DFT results

Calculations on Cl_C (site 2 of 2) in Ti5C4N (#166) (1 of 16 replaced) with TM yield a D(E) averaged from about 0.4 eV below to about 0.4 eV above E_F of 0.271 states/eV per atom.

Calculations on La_U in UCoAs2 (#129) (1 of 8 replaced) with r2SCAN (remark: doubtful: it includes the strain energy of another functional's geometry) yield an energy of substitution of -2.55 eV.

With MACE-MPA-0 (machine-learned potential), we obtain for Ca2V2O7 (#12) a K_0 of 72 GPa.

Calculations on the MnPt3Cu(001) surface (#63) (film 3.9 angstroms in thickness) with PBEsol (remark: not the ground state) yield a WF of 5.34 eV.

Calculations on TiNiAl2 (#156) with PBEsol yield a D(E) averaged from about 0.2 eV below to about 0.2 eV above E_F of 0.535 states/eV per atom, an average v_F of 2.077 10⁵ m/s, a polycrystalline shear modulus in the Voigt-Reuss-Hill approximation of 53.23 GPa, a polycrystalline Young's modulus (Hill) of 139.1 GPa, a C11 of 183.2 GPa and a C12 of 83.93 GPa.

Calculations on Y4CS3 (#139) with PBEsol yield a K_0 of 106 GPa.

With PET-OMAD-S (machine-learned potential), we obtain for Ta4Ru3Al (P4/mmm) a lowest optical-branch frequency at the BZ center (negative for an imaginary mode) of 55.28 cm-1.

With vdW-DF, we obtain for ScIrCoIn (#216) a D(E) averaged from about 0.2 eV below to about 0.2 eV above E_F of 0.416 states/eV per atom and an average v_F of 2.958 10⁵ m/s.

With rVV10, we obtain for Ga16TaTe15 (#156) a D(E) averaged from about 0.4 eV below to about 0.4 eV above E_F of 0.228 states/eV per atom.

With DD-r²SCANH, we obtain for a neutral I vacancy (site 2 of 2) in Sn3Br2I4 (P-3m1) (36-atom cell) a computed HOMO-LUMO gap of 0.918 eV, a net spin magnetic moment per cell of 1 Bohr magnetons and a largest atomic spin magnetic moment of 0.123 Bohr magnetons.

With mBEEF, we obtain for Bi substituting for Si in Ti3SiO8 (P2/m) (1 in 4) (remark: doubtful: it includes the strain energy of another functional's geometry) an energy of substitution of 6.04 eV.

With HSE06, we obtain for the AgCuAl2S4(100) surface (#121) (film 5.3 angstroms in thickness) a computed direct band gap of 2.053 eV.

With PBEsol, we obtain for a neutral H interstitial in HfTa4Nb2C7 (P-1) (28-atom cell, from the pure elements) an energy of formation of 1.57 eV.

With r2SCAN, we obtain for the Nb2Co3Al(10-10) surface (#194) (film 12.6 angstroms in thickness) a WF of 4.27 eV.

With r²SCAN+rVV10, we obtain for Sr_La in Cs2LaLuS4 (#164) (1 of 4 replaced) (remark: doubtful) a net spin magnetic moment per cell of 0.334 Bohr magnetons and a largest atomic spin magnetic moment of 0.032 Bohr magnetons.

Calculations on Nb3AsP2 (#43) with PBEsol yield an enthalpy of formation of -0.98 eV/atom.

With r2SCAN, we obtain for neutral Ta_Sn in Ta2Fe3Sn (#194) (calculated in a cell of 36 atoms) a D(E) averaged from about 0.4 eV below to about 0.4 eV above E_F of 0.808 states/eV per atom, a spin polarization near the Fermi level of 34.43 %, a net spin magnetic moment per cell of 38.48 Bohr magnetons and a largest atomic spin magnetic moment of 2.425 Bohr magnetons.

With SG4, we obtain for the Cu2SiS3(010) surface (#43) (film 16.5 angstroms in thickness) (remark: doubtful: the result may owe much to the strain of another method's geometry) an EA of 4.04 eV.

Calculations on MgPdAu6 (I4/mmm) with PET-OMAD-S (machine-learned potential) (remark: without LO-TO splitting) yield a maximum zone-center phonon frequency (no LO-TO splitting) of 259 cm-1.

With r2SCAN, we obtain for N_C (site 3 of 4) in TaSi3C4 (#156) (1 of 16 replaced) an energy of substitution of -0.82 eV.

Calculations on the SrTeO4(010) surface (#13) (film 12.1 angstroms in thickness) with PBEsol+D3(BJ) (remark: doubtful: it includes the strain energy of another functional's geometry) yield an E_surf of 0.79 J m⁻².

With PBEsol+DMFT, we obtain for the (110) surface of CoCrO4 (Cmcm) (4.5 Å film) a largest long-lived d-shell local moment in the paramagnetic state of 2.851 Bohr magnetons and a largest instantaneous d-electron local moment of 2.882 Bohr magnetons.

With r2SCAN, we obtain for neutral v_O (site 3 of 7) in BaCrP2O7 (#2) (calculated in a cell of 44 atoms) a net spin magnetic moment per cell of 16 Bohr magnetons and a largest atomic spin magnetic moment of 3.308 Bohr magnetons.

With LAK, we obtain for Ga substituting for Si in tetragonal SiS2 (I-42d) (1 in 8) (remark: doubtful: the moment doesn't fit the electron count, so bands are partly filled on this k-mesh) a net spin magnetic moment per cell of 0.830 Bohr magnetons and a largest atomic spin magnetic moment of 0.076 Bohr magnetons.